| Crystal | Space group | Case | Functional | Remark | Result |
|---|---|---|---|---|---|
| TaSe2H | Cm | - | rVV10 | - | elastic stiffness constant C$_{44}$ 11.54 GPa; ν$_H$ 0.257 |
| YZn$_2$Ga | P6$_3$/mmc | - | DFT-r2SCAN | - | D(E) averaged from about 0.2 eV below to about 0.2 eV above E$_F$ 0.163 states/eV per atom |
| Ti$_5$Te$_4$ | I4/m | manganese atom occupying a titanium lattice site (12-fold site), 20% Mn-doped | DFT-PBEsol | - | D(E) averaged from about 0.4 eV below to about 0.4 eV above E$_F$ 0.757 states/eV per atom; spin polarization near E$_F$ 7.49 %; total magnetic moment per cell 1.608 μ_B; largest local spin magnetic moment μ$_{spin}$ 2.092 μ_B |
| Mg$_3$RhCu$_2$In$_3$ | P-62m | - | DFT-PBEsol | - | volume per atom 18 Å3/atom |
| TaSn$_2$S$_4$Se$_2$ | P-3m1 | aluminum atom occupying a tin lattice site, sublattice concentration 1/8 | r2SCAN+rVV10 | - | D(E) averaged from about 0.4 eV below to about 0.4 eV above E$_F$ 0.312 states/eV per atom |
| (0 1 0) MnCoAlB$_2$ surface | Amm2 | 7.2 Å thick | HSEsol | - | calculated band gap E$_g$ 0.0 eV |
| Pb$_4$O$_7$Br | Imm2 | closely spaced dopants | DFT-r2SCAN | - | lattice parameter along the a axis 6.984 Å; lattice parameter b 14.52 Å; lattice constant c 7.847 Å; shortest Br–Br distance 2.825 Å |
| (1 1 0) CoCuAl$_2$ surface | Fm-3m | 4.1 Å thick | DFT-PBEsol | - | D(E) averaged from about 0.2 eV below to about 0.2 eV above E$_F$ 0.869 states/eV per atom |
| La5Ta2O12 | C2/m | - | DFT-HSE06 | doubtful: it includes the strain energy of another functional's geometry | formation energy -3.5 eV/atom |
| (11-20) MnFe$_2$Ni surface | R-3m | 6.1 Å thick | HISS | - | magnetic moment 2.4 μ_B/atom |
| VTeSe$_4$ | P-1 | freestanding sheet, number of layers: 2 | r2SCAN+D3(BJ) | - | cleavage energy 0.4 J m-2 |
| ScPd$_2$Cu | P4/mmm | - | HSE12s | - | D(E) averaged from about 0.4 eV below to about 0.4 eV above E$_F$ 0.273 states/eV per atom |